Simulation summary

CaBSi (P-6m2)
functional: r²SCAN
E_form: -0.43 eV/atom

TiMnGaC (P-6m2), neutral Va_{Mn} defect, 32-site supercell
functional: r²SCAN
electronic DOS in a window of about ±0.4 eV centered on the Fermi energy: 0.465 states/eV per atom
spin polarisation near the Fermi level: 15.34 %
M_tot per cell: 14.1 Bohr magnetons
maximum local spin moment: 2.434 Bohr magnetons

Ca2Sc3Se6 (C2/m)
functional: PBEsol
E_form: -1.85 eV/atom

ScAg3Zn2 (P6_3/mmc), Hf_{Sc} defect, site fraction 1/6
functional: r²SCAN+SOC
remark: doubtful: it includes the strain energy of another functional's geometry
ΔE_sub: 0.92 eV